PBEsol gives cubic SnS2 (#227) a calculated largest Eg near the Fermi energy of 1.061 eV and a calculated ε(lowest unoccupied) − ε(highest occupied) of 1.061 eV. When SnS2 (P-3m1) is measured, the band gap is 2.1 eV (n-type).
PBEsol gives Ba3TiAl2O9 (P-3m1) a calculated band gap of 0.00 eV.
OFR2 gives a Nb atom occupying a Co lattice site in cubic Laves phase TaCo2 (1 in every 16 substituted) a density of electronic states g(E) within roughly 0.4 eV on either side of the Fermi level of 1.386 states/eV per atom, a DOS spin polarization near EF of -13.95 %, a cell spin magnetic moment of 6.493 μB and a maximum local spin moment of 0.773 μB.
PBEsol gives a Li atom occupying a Ti lattice site in monoclinic TiAu4 (#12) (1 in every 6 substituted) a density of electronic states g(E) within roughly 0.4 eV on either side of the Fermi level of 0.384 states/eV per atom.
r²SCAN predicts that a (11-20) slab of trigonal Hf3VAl2C2 (#156) (t_film = 7.9 Å) (remark: doubtful) has a mean nearest-neighbour (NN) spacing of 2.256 angstrom, a height difference between the highest and lowest nuclei in the film of 6.612 angstrom and a shortest interatomic distance of 1.954 angstrom.
LAK gives hexagonal Ti4InSnC2 (#187) a density of electronic states g(E) within roughly 0.4 eV on either side of the Fermi level of 0.388 states/eV per atom.
rev-vdW-DF2 predicts that a (1 0 1) slab of tetragonal La2Pd2Ge (#127) (t_film = 10.6 Å) has a density of electronic states g(E) within roughly 0.2 eV on either side of the Fermi level of 0.592 states/eV per atom.
r²SCAN predicts that Y substituting for Ca in Ca2Pd3Al4Ge (P-4m2) (1 in 8) has a lattice parameter along the a axis of 4.215 angstrom, a c lattice constant of 10.66 angstrom, a mean dopant-site bond length (CN = 16) of 3.299 angstrom and a change in average atomic volume of -0.482 %.